[HSE06-D3(BJ)//r2SCAN+rVV10] amorphous Al2O3 surface with an OH density of 7.2 nm⁻², reaction [C2H3O2]* + Mo(cht)(CO)3 → [C2H3O2]Mo(cht)(CO)2* + CO (Mo(cht)(CO)3 = tricarbonyl(cycloheptatriene)molybdenum) at a full inhibitor layer of acetic acid (bound by AcOH + OH* → C2H3O2* + H2O; 5.4 per nm²), less one molecule per cell,, 1.11 nm² supercell (remark: not checked against measurements; from a constrained structure, not a true saddle; one patch of a glass that a learned potential made; the reference layer relaxed to a lower form; the slab has a lower form): transition-state energy (relative to the separated reactants) = 0.91 eV, activation barrier (from the adsorbed state) = 1.82 eV
[optB88-vdW//r2SCAN+rVV10] clean ruthenium (0001) surface, reaction HfCp(NMe2)3 → C11H22HfN3* + H* (by C-H scission; HfCp(NMe2)3 = (cyclopentadienyl)tris(dimethylamido)hafnium) at a full inhibitor layer of 1,2,4-triazole (bound by triazole → C2H3N3*; 3.8 per nm²), 1.57 nm² supercell (remark: not checked against measurements): transition-state energy (relative to the separated reactants) = 0.21 eV, activation barrier (from the adsorbed state) = 1.30 eV, shift of the transition-state energy by the inhibitor (inhibited less uninhibited surface, each at its best site) = 2.39 eV, reaction energy (from the separated reactants to the adsorbed products) = 0.09 eV
[optB88-vdW//r2SCAN+rVV10] non-crystalline Si3N4 with 4.3 surface NH2 and 4.3 surface NH per square nanometer, reaction [C11H19O2]* + HfCl4 → Cl* + [C11H19O2]HfCl3 at a full inhibitor layer of 2,2,6,6-tetramethyl-3,5-heptanedione (enol) (bound by Hthd + NH2* → C11H19O2* + NH3; 1.7 per nm²), less one molecule per cell,, 1.16 nm² supercell (remark: not checked against measurements; its edge-sharing tetrahedra may be unusually reactive; one patch of a glass that a learned potential made; the reference layer relaxed to a lower form; the slab has a lower form): transition-state energy (relative to the separated reactants) = 0.49 eV, activation barrier (from the adsorbed state) = 2.49 eV, reaction energy (from the separated reactants to the adsorbed products) = -1.48 eV, reaction energy (from the separated reactants to the separated products) = -0.28 eV
[r2SCAN+rVV10] amorphous SiO2 with 4.1 OH per nm², reaction O-[C5H15N2Si]* + Ru(EtCp)2 → O-Ru(EtCp)* + [C5H15N2Si]EtCp (Ru(EtCp)2 = bis(ethylcyclopentadienyl)ruthenium) at a full inhibitor layer of tris(dimethylamino)(methyl)silane (bound by SiMe(NMe2)3 + H* → SiC5H15N2* + C2H7N; 1.4 per nm²), less one molecule per cell,, 1.45 nm² cell (remark: not checked against measurements; from a constrained structure, not a true saddle; one patch of a glass that a learned potential made; the slab has a lower form): transition-state energy (relative to the separated reactants) = 4.07 eV, activation barrier (from the adsorbed state) = 5.23 eV
[r2SCAN+rVV10] clean tungsten (110) surface, reaction Hf(MeCp)2Me(OMe) → Hf(MeCp)2(OMe)* + Me* (Hf(MeCp)2Me(OMe) = methoxo(methyl)bis(methylcyclopentadienyl)hafnium) at a full inhibitor layer of butanal (bound by butanal → C4H7O* + ½ H2; 4.0 per nm²), less one molecule per cell,, 1.48 nm² supercell (remark: not checked against measurements; from a constrained structure, not a true saddle; the inhibitors move aside, over an unknown barrier): transition-state energy (relative to the separated reactants) = 1.84 eV, activation barrier (from the adsorbed state) = 2.97 eV, shift of the transition-state energy by the inhibitor (inhibited less uninhibited surface, each at its best site) = 4.93 eV